Calculated properties

formula	space group	method	remark	highest Γ-point phonon frequency [cm⁻¹]
Y₃Cu₂Ag	No. 123	PET-MAD-S 1.6 (machine-learned potential)	without LO-TO splitting	158
Ca₂HfZrSbP₃	No. 6	r²SCAN	without LO-TO splitting	315